First-principles data

Formula  Space group  Method  Remark  Result
BiCuPtS3  P212121  r2SCAN  signs depend on the cell's orientation  electronic contribution to the electro-optic coefficient r63 1.59 pm/V; electronic contribution to the electro-optic coefficient r52 1.61 pm/V; electronic contribution to the electro-optic coefficient r41 1.41 pm/V
ordered W$_{0.5}$Mo$_{0.5}$Se$_{1.5}$S$_{0.5}$  P$\bar{6}$m2, No. 187  r2SCAN and r2SCAN+rVV10  signs depend on the cell's orientation  electronic contribution to the electro-optic coefficient r22 0.33 pm/V
HfOSe  P2$_{1}$3, No. 198  r2SCAN  signs depend on the cell's orientation  electronic contribution to the electro-optic coefficient r41 -1.84 pm/V
MgCdSeS  P3m1  r2SCAN and r2SCAN+rVV10  signs depend on the cell's orientation  electronic contribution to the electro-optic coefficient r22 0.97 pm/V; electronic contribution to the electro-optic coefficient r33 1.62 pm/V; electronic contribution to the electro-optic coefficient r13 -0.20 pm/V; electronic contribution to the electro-optic coefficient r51 -0.21 pm/V
potassium thioantimonate  I$\bar{4}$3m, No. 217  r2SCAN and r2SCAN+rVV10  signs depend on the cell's orientation  electronic contribution to the electro-optic coefficient r41 -3.45 pm/V
boron oxyfluoride  Cm, No. 8  r2SCAN and r2SCAN+rVV10  signs depend on the cell's orientation  electronic contribution to the electro-optic coefficient r42 0.73 pm/V; electronic contribution to the electro-optic coefficient r62 0.63 pm/V; electronic contribution to the electro-optic coefficient r31 -0.38 pm/V; electronic contribution to the electro-optic coefficient r21 0.52 pm/V; electronic contribution to the electro-optic coefficient r23 0.62 pm/V; electronic contribution to the electro-optic coefficient r53 -0.39 pm/V
K5ThF9  Cmc21  r2SCAN  signs depend on the cell's orientation  electronic contribution to the electro-optic coefficient r33 -0.11 pm/V; electronic contribution to the electro-optic coefficient r13 0.06 pm/V; electronic contribution to the electro-optic coefficient r42 0.04 pm/V; electronic contribution to the electro-optic coefficient r23 0.04 pm/V; electronic contribution to the electro-optic coefficient r51 0.06 pm/V
SrAl2Sb2O7  R32  r2SCAN  signs depend on the cell's orientation  electronic contribution to the electro-optic coefficient r11 0.84 pm/V; electronic contribution to the electro-optic coefficient r41 0.00 pm/V